First-principles data

Task: estimate the DFT-PBEsol result for TiMnCrO6 [P312] (remark: not the ground state).
Answer: formation enthalpy -2.24 eV atom⁻¹

Q: What does EAM (force field) give for Co2Pd2Ni [R3m]?
A: The compression modulus is 170 GPa.

Q: What does BEEF-vdW give for Sn substituting for As in SrIr2As2 [I4/mmm] (1 in 10)?
A: The ΔE_sub is 0.47 eV.

Task: estimate the DFT-PBEsol result for a Pb_{Sn} center (site 2 of 3) in La4GaSn3 [Pmm2, No. 25] (1-in-12 replacement).
Answer: ΔE_sub 0.46 eV